First-principles data

With PW91, we obtain for an O-on-F substitution (4-fold site) in MgCdF₄ (Cmmm, no. 65) (+1.5% equibiaxial strain parallel to (010), a {110} plane of the underlying tetragonal lattice, O doping level 25%) a cell spin magnetic moment of 1 μB and a largest on-site spin moment of 0.524 μB.

Calculations on the (11-20) face of SrAlGe (P-6m2, no. 187) (10.8 Å thick film) with PBE yield a density of electronic states g(E) within roughly 0.2 eV on either side of the Fermi level of 0.424 states/eV per atom.

Calculations on the (010) face of Ir₃Pt (Pmmn, no. 59) (7.7 Å thick film) with PBE yield a density of electronic states g(E) within roughly 0.2 eV on either side of the Fermi level of 1.355 states/eV per atom.

Calculations on δ-Pd₂Al₃ with LDA yield a density of electronic states g(E) within roughly 0.4 eV on either side of the Fermi level of 0.242 states/eV per atom.

Calculations on the (100) face of GeSiO₄ (P-42₁m, no. 113) (8.6 Å thick film) with HSE06@PBE yield a calculated band gap E_g of 4.79 eV.

With LDA, we obtain for In₂AlGaSn₈P₄ (P-6m2, no. 187) (remark: doubtful: it includes the strain energy of another functional's geometry) an enthalpy of mixing ΔH_mix from the P-6m2 end members InAlSn₄P₂ and InGaSn₄P₂ of -0.269 meV/atom.

Calculations on Hf4TiC5 (R-3m) with PBEsol yield a density of electronic states g(E) within roughly 0.4 eV on either side of the Fermi level of 0.156 states/eV per atom.

With LDA, we obtain for the (11-20) face of TaWN₂ (P3m1, no. 156) (9.2 Å thick film) a calculated band gap E_g of 0.00 eV.

With PBE, we obtain for the (10-10) surface of PtFe (R-3m) (3.9 Å film) a workfunction of 4.87 eV.

With PBEsol, we obtain for the (11-20) surface of NiAl (R-3m) (6.8 Å film) a surface formation energy of 1.94 J/m2.

With LDA, we obtain for the (010) face of In₄Sn (C2/m, no. 12) (7.1 Å thick film) (remark: doubtful: it includes the strain energy of another functional's geometry) a surface formation energy of 0.57 J/m2.

With PBE+D3(BJ), we obtain for Cs3CuO (P63/mmc) (remark: doubtful) an electron effective mass of 0.72 mₑ.

Calculations on a thin film exposing the (11-20) face of Sb (~9 Å thick, outermost Sb replaced by As) with PBE yield a mean nearest-neighbour (NN) spacing of 2.590 Å, a vertical distance between the top and bottom atoms of 5.802 Å and a substituent–host NN distance in the slab of 2.761 Å.

With PET-OMat-S+D3(BJ) (machine-learned potential), we obtain for a neutral S vacancy in MoSSe (P-6m2, no. 187) (24-atom simulation cell, with respect to the elemental phases) an E_f of 3.50 eV.

With r²SCAN, we obtain for a neutral Li interstitial in Ge5Si3 (P3m1) (32-atom cell, Ge-rich) (remark: doubtful: it includes the strain energy of another functional's geometry) an E_f of 0.25 eV.

Calculations on a sheet of CrSiTe3 (R-3) (3 layers) with HSE06 yield a net magnetization of 0.60 Bohr magnetons per atom.

With PBEsol, we obtain for a neutral Zn-on-Mg antisite in Mg3ZnO4 (Pm-3m) (32-atom cell, from the pure elements) an E_f of 2.82 eV.

With LDA, we obtain for a Si-on-Ga substitution (site 3 of 6) in Ga₆PAs₅ (P3m1, no. 156) (substitution level 1/18) a cell length a of 3.951 Å, a cell parameter along the c axis of 19.27 Å, an average distance from the dopant site to its 4 nearest neighbors of 2.349 Å and a change in cell volume per atom of 0.234 %.

With WC, we obtain for a two-dimensional crystal of Sn₄Se₃S₅ (remark: doubtful: it includes the strain energy of another functional's geometry) a mixing energy relative to isostructural SnSe₂ and SnS₂ sheets of 5.546 meV/atom.

Calculations on the (110) face of HfSiO₄ (F-43m, no. 216) (8.7 Å thick film) with HSE06@PBE yield a conduction band minimum below the vacuum level of 4.73 eV.

Calculations on the (110) face of LaIr₂As₂ (P4/nmm, no. 129) (6.5 Å thick film) with PBE yield a mean nearest-neighbour (NN) spacing of 2.600 Å, a distance between the top and bottom atomic planes of the slab of 4.785 Å and a shortest interatomic distance d_min of 2.414 Å.

With r2SCAN+D3(BJ), we obtain for a two-dimensional crystal of ZnTiAs₂S₈ (C2, no. 5) (2-layer) a cleavage energy E_cl of 0.30 J/m2.

Calculations on the (010) face of Co₂PAs (Pmn2₁, no. 31) (15.6 Å thick film) with PBE (remark: doubtful: it includes the strain energy of another functional's geometry) yield a surface formation energy of 1.63 J/m2.

With PW91, we obtain for zinc blende SiGe (F-43m, no. 216) (remark: doubtful: it includes the strain energy of another functional's geometry) a mixing enthalpy (reference states: Si and Ge, both in space group Fd-3m) of 27.28 meV/atom.

Calculations on the (11-20) face of BaTl₂ (P6₃/mmc, no. 194) (10.5 Å thick film) with PBEsol yield a density of electronic states g(E) within roughly 0.2 eV on either side of the Fermi level of 0.778 states/eV per atom.

With PBE, we obtain for the (111) face of CoCu₂ (Fm-3m, no. 225) (16.0 Å thick film) (remark: doubtful: the cells may differ in a second way, such as a distortion that only some of them made, so their differences needn't come from the stated change) a workfunction of 4.48 eV.

With PBE, we obtain for the (110) face of RuNiAl₂ (P4/mmm, no. 123) (4.2 Å thick film) a density of electronic states g(E) within roughly 0.2 eV on either side of the Fermi level of 0.845 states/eV per atom.

With PBEsol, we obtain for the (110) face of NbW₄ (I4/mmm, no. 139) (9.0 Å thick film) a density of electronic states g(E) within roughly 0.2 eV on either side of the Fermi level of 0.700 states/eV per atom.

Calculations on the (11-20) face of ZnGeN₂ (P3m1, no. 156) (6.4 Å thick film) with PBEsol yield a conduction band minimum below the vacuum level of 5.04 eV.

Calculations on InGa2Al2P5 (Cm) with MACE-MPA-0 (machine-learned potential) yield a mean atomic volume of 21.9 A^3/atom.

Calculations on a neutral native Se interstitial in BiSb₃Se₃Te₃ (Cm, no. 8) (cell size N_atoms = 30) with r2SCAN+D4 yield a calculated HOMO-LUMO gap of 0.199 eV.

Calculations on a two-dimensional crystal of InS (R3m, no. 160) (2-layer) with PBE+D3(BJ) yield a conduction band minimum below the vacuum level of 4.73 eV.